DFT results

At the r2SCAN+rVV10 level, CuAgBi2O4 (space group C2/m, #12) shows a me* of 0.39 m_0. According to r2SCAN, NaAlI4 (space group I-4) (on the lattice of CuAlI4) (remark: without LO-TO splitting) has a maximum zone-center phonon frequency (no LO-TO splitting) of 346 cm^-1. According to LDA, NaLiPbGeS4 (space group I-4) has a me* of 0.38 m_0. At the r2SCAN level, HgZnSn2Sb4 (space group I-4, #82) (shear strain of +4.5% between the [110] and [001] directions) shows a mean NN distance of 2.714 Å, a minimum first-shell coordination distance d_min of Hg of 2.790 Å and a first-shell Hg bond distance (max.) of 2.812 Å. According to LDA, TiPt2S2Se4 (space group P3m1, #156) (-1% biaxial strain parallel to (0001)) has an average DOS within approximately ±0.2 eV of the Fermi level of 0.277 states/eV per atom, a strain energy Es of 2.043 meV/atom and a mean in-plane stress σ∥ (positive = tensile) of -1.773 GPa. At the LDA level, Ta2W2Ti (space group P-1, #2) shows an average DOS within approximately ±0.4 eV of the Fermi level of 1.063 states/eV per atom. According to PBEsol, Cr2Ru (space group Fd-3m, #227) has an average DOS within approximately ±0.4 eV of the Fermi level of 0.803 states/eV per atom. At the r2SCAN level, ordered Zr0.5Ti1.5N (space group Imma, #74) (at 2 GPa) shows a lattice parameter a of 6.176 Å, a lattice constant b of 6.974 Å, a cell parameter along the c axis of 7.317 Å, a calculated density of 5.540 g/cc, a mean NN distance of 2.098 Å and a minimum first-shell coordination distance d_min of Zr of 2.179 Å. According to HSE06, MgCd2HgSe4 (space group I-42m, #121) (-2.4% biaxial strain parallel to (001)) has a calculated direct gap Eg,dir of 1.540 eV, a strain energy Es of 4.905 meV/atom and a mean in-plane stress σ∥ (positive = tensile) of -1.172 GPa. At the HSE06 level, TaRhPb (space group F-43m, #216) shows a calculated bandgap of 1.53 eV. According to PBEsol+SOC, TaRhNiMn (space group I-4m2, #119) has a magnetic moment per atom of 0.00 Bohr magnetons per atom. At the PBEsol level, Be2SSe (space group P-4m2) (+2% biaxial strain in the (100) plane) shows a V/N of 16.1 Å³/atom. According to HSE06, Co2Ir2Ni (space group Cm, #8) has a V/N of 12.8 Å³/atom. According to r2SCAN-L, MnIrCoGe (space group F-43m, #216) (at 3 GPa) has an average DOS within approximately ±0.2 eV of the Fermi level of 0.262 states/eV per atom, an average electron speed at the Fermi level of 5.935 10⁵ m/s, a spin polarisation near the Fermi level of 95.26 % and a highest spin moment of any atom of 3.400 Bohr magnetons. According to r2SCAN+D3(BJ), Ge2As2O (space group Cmc21) has a me* of 0.31 m_0. At the TPSSh level, Ba3PCl3 (space group Pm-3m, #221) shows a calculated direct gap Eg,dir of 1.644 eV.